First-principles data

CsNaBi2Ti4O12 (space group Amm2, orthorhombic); HSE06; longest distance from Na to its first shell of neighbours 2.649 Å
Na3PuO4 (space group Fmmm), +1.2% biaxial strain in the (001) plane; PBEsol (remark: doubtful: the result may have an error that comes from the set-up or the analysis); longest distance from Na to its first shell of neighbours 2.436 Å